initially bare tetragonal SrTiO3(001), TiO2-ended, after replacing 14.9 O per nm² by S, 1.21 nm² cell
functional: r2SCAN+rVV10
remark: a rebuilt layer, which a real surface needn't reach; from a provisional projection
mean S–Sr bond ICOHP for added S coordinated by 2 Sr and 1 Ti atoms: -1.04 eV
mean S–Sr BO from ICOBI for added S bound to 2 Sr and 1 Ti: 0.17
mean ICOHP of S–Ti pairs for added S bonded to 2 Sr and 1 Ti: -4.99 eV
mean sulfur–titanium bond order ICOBI for newly added sulfur bonded to 2 strontium and 1 titanium: 1.24